Simulation summary

Within GGA-PBEsol, a neutral Sn-on-Si antisite (next to 2 C and 2 Ge) in SnSi7C2Ge6 (Imm2) (32-atom cell) is found to have a DOS near E_F (about ±0.4 eV) of 0.227 states/eV per atom.
Within GGA-PBEsol, LaAgCu (C2/m) is found to have an enthalpy of formation of -0.21 eV/atom.
Pt substituting for Rh in Ir4Rh (C2/m) (1 in 6) was studied in optPBE-vdW, where its DOS near E_F (about ±0.4 eV) equals 1.041 states/eV per atom.
AsCo₂Sc₅ (No. 69) was studied in GGA-PBEsol, where its DOS near E_F (about ±0.4 eV) equals 1.020 states/eV per atom.
A Pb-for-In substitution in InO (No. 139) (dopant: Pb, 5.56%) was studied in r2SCAN+rVV10 (remark: doubtful), where its total magnetization of the cell equals 0.259 μ_B and its maximum local spin moment equals 0.028 μ_B.
A neutral missing Bi atom in BiGaSr (No. 62) (24-atom supercell, elemental reference states) was studied in PET-OMat-S (machine-learned potential), where its E_form equals 1.35 eV.
Within vdW-DF-cx, BaMgO₅Y₂ (No. 71) is found to have a calculated direct gap E_g,dir of 3.014 eV.
Within PET-OMat-S (machine-learned potential), Fe4Co4Pt (Imm2) (remark: doubtful: the cell and its end members may not have kept one structure) is found to have an E_mix (ref. Co₈Pt and Fe₈Pt, both I4/mmm) of 16.48 meV atom⁻¹.